Simulation summary

hexagonal 2H-WS2 (P63/mmc) with S sites 2.08% occupied by As (7.7×10²⁰ dopants/cm³), layered crystal in bulk form, neutral dopant superlattice, r2SCAN+rVV10 cell parameters of the undoped host, SOC excluded | TASK on r²SCAN+rVV10 geometries (remark: not checked against measurements) | Fermi energy below the valence band edge for jellium doping of the pure host to the same hole density: 0.440 eV
Σ5 (001) twist grain boundary in CsCl-type RhAl | DFT (r2SCAN) (remark: not checked against measurements) | γ_GB: 1.664 J m⁻² | interfacial excess volume per unit area: 0.51 Å
an NbOI2-type monolayer of NbOBr2, at -4% biaxial strain, in a form with no polar shift, on the polar form's lattice | DFT-PBEsol (remark: not checked against measurements; it has no polar well) | energy relative to the polar phase: 0.0 meV per 8-atom cell
amorphous Si3N4 with 4.3×10¹⁴ cm⁻² NH2 and 4.3×10¹⁴ cm⁻² NH, reaction [C4H10O3Si]H* + RuO4 → [C4H10O3Si]ORuO2(OH)* at a full inhibitor layer of butyltrihydroxysilane (bound by Si(nBu)(OH)3 + NH2* → SiC4H11O3* + NH3; 3.4 per nm²), less one molecule per cell,, 1.16 nm² periodic slab, gas held at 10 Pa | transition-state theory on rev-vdW-DF2//r²SCAN+rVV10 (remark: not checked against measurements; its edge-sharing tetrahedra may be unusually reactive; one patch of a glass that a learned potential made; the reference layer relaxed to a lower form; the slab has a lower form; with estimated vibrations) | Arrhenius activation energy E_a with the adsorbed state as initial state, T = 250 °C: 1.13 eV | log10 of the forward rate constant from the adsorbed state (s⁻¹) at 250 °C: 1.7 | log10 of the rate constant of the reverse reaction in s⁻¹ at 250 °C: 0.5 | log10 of the reaction probability at 250 °C: -8.2
amorphous Ga-Zn mixed oxide with a molar Ga-to-Zn ratio of 2:1, O atom (bonded to 3 Ga; 2.69 Å from the defect) at an O vacancy (charge +2; the missing O was bonded to 2 Ga and 1 Zn; nearest metals Zn at 2.6 Å, Ga at 2.9 Å, Ga at 3.0 Å, Ga at 3.1 Å and Ga at 3.2 Å) | DFT (r2SCAN) (remark: not checked against measurements; a learned potential made the glass; without the cell's charged background, about 0.2 eV higher per unit of positive charge; with the core hole its sign may differ) | initial-state O 1s core-level shift (CLS) from the mean O binding energy in the defect-free film: 0.23 eV | ΔE_B(O 1s, initial state) with respect to the same site in the defect-free cell: 0.16 eV
β-ZrF4(100) with one added ZrF4 unit, 1.54 nm² cell | r²SCAN+rVV10 | slab VBM vs. vacuum: -10.55 eV | E_CBM − E_vac of the slab: -5.33 eV
wurtzite ZnO with 33.3% Mg on the cation sublattice, (0001) film with ε_xx = ε_yy = +1% in the film plane, one Zn32Mg16O48 SQS supercell, all dipoles reversed together via the layered hexagonal structure | r²SCAN+rVV10 (remark: this method missed its lab check; real films switch at far lower fields) | E_c (intrinsic, max. path slope, forward): 18.7 MV/cm | E_c,int from the path's maximum slope, backward direction: 18.8 MV/cm
O vacancy with added F near the amorphous Al2O3/amorphous InGaZn4O7 interface, 0.2 Å deep in a-Al2O3, measured from interface 1 | hybrid DFT (HSE06) (remark: one site in one model; a nearby site is lower; a lower state of another sort isn't counted; a lower structure may be missing; not checked against measurements) | passivation reaction energy at the midgap Fermi level of amorphous InGaZn4O7, chemical potential set by F2 molecules (negative if exothermic): -3.59 eV | energy change on passivation from HF, evolving 1/2 H2, with the Fermi level at midgap of amorphous InGaZn4O7 (exothermic < 0): -0.68 eV
isolated P⁰–Ni⁰ atom pair, lowest electronic state found, relative to the separated-atom limit | scalar-relativistic Hartree-Fock (remark: not checked against measurements) | two-body interaction energy at 0.5 Å separation: 815.9 eV | two-body interaction energy at 0.6 Å separation: 473.4 eV | two-body interaction energy at 0.7 Å separation: 275.3 eV | two-body interaction energy at 0.8 Å separation: 156.7 eV | two-body interaction energy at 0.9 Å separation: 92.26 eV | two-body interaction energy at 1 Å separation: 56.75 eV
a free-standing (010) film of 6 cation layers cut from polar orthorhombic (Pca21) HfO2, polar axis c, with 1 NH3 taken up on each face per 26 Å² cell | HSE06 on r²SCAN+rVV10 geometries (remark: not checked against measurements; sensitive to the arrangement of H) | magnitude of the vacuum-level step across the film: 0.01 eV | ionisation potential shift relative to the clean slab (measured from the bulk valence band maximum, averaged over the two faces): -2.09 eV
bare Ru(0001) surface, thiophene adsorbed, 1.01 nm² surface unit cell | r²SCAN+rVV10 | adsorption-induced change in cell dipole moment, positive with the positive end outward: 0.51 e Å | adsorption-induced work function change: -0.94 eV | zero-point vibrational energy correction to E_ads: -0.01 eV | molar entropy of adsorption (harmonic) at 250 °C and 1 bar: -194 J/(mol K)
gas-phase dissociation PhNHMe⁺ → C7H8N⁺ (SMILES C[N]c1ccccc1) + H, parent molecule: N-methylaniline | ωB97M-V//ωB97X-D3(BJ) (remark: not checked against measurements) | dissociation energy at 0 K: 4.07 eV